According to harmonic transition-state theory on optB88-vdW//rev-vdW-DF2, the reaction Ru(cymene)(chd)* → Ru(cyclo[C(CH(CH3)2)CHCHC(CH2)CHCH])(chd)* + H* on Ru(0001) (chd: 1,3-cyclohexadiene, cymene: p-cymene) (remark: the same calculation in rev-vdW-DF2 missed its lab check on barriers; an adsorbate's ring lies on the surface, and has nearly left its metal) has a log10 of the reverse reaction rate per site in s⁻¹ at unit coverages and 300 °C of -13.3.
According to harmonic transition-state theory on rev-vdW-DF2, the loss of one Si atom from adsorbed SiHSi to the Rh(100) surface, leaving SiH* and Si* (remark: this method missed its lab check on barriers) has a log10 of the reverse reaction rate per site in s⁻¹ at unit coverages and 300 °C of 2.5.
At the harmonic transition-state theory on rev-vdW-DF2 level, the reaction N2O* → N2* + O* on Mo(110) precovered with 1.8 CH2CHCHCH2 per nm² (1.12 nm² cell) (remark: this method missed its lab check on clean surfaces' barriers; the layer has a lower arrangement that the search missed; the layer rearranges into a higher form than its reference, and a lower one may exist; no saddle, as the path falls straight to the products) shows a log10 of the reverse reaction rate per site in s⁻¹ at unit coverages and 300 °C of -16.5 and a log10 γ (reaction probability per gas-phase collision with the surface, no blocking by the layer, 300 °C) of 0.0.